Computed values

Cr3Si-type Ti3Pt, Nb_Ti center, 1 in 24
functional: PBEsol
energy of substitution: 0.14 eV